Calculated properties

Calculations on BaHfO₂ in #160 with MACE-MPA-0 (machine-learned potential) (remark: without LO-TO splitting) yield a highest zone-center phonon of 570 cm-1.

With RPBE+D3, we obtain for BiSbSeTe₂ in #160 (remark: without LO-TO splitting) a highest zone-center phonon of 163 cm-1.